First-principles data

Calculations on CaMn3O4 (Pmn21) (transition: Néel) with HSE06 fit to orders yield a θCW (HSE06, fit to magnetic configurations) of -758 K.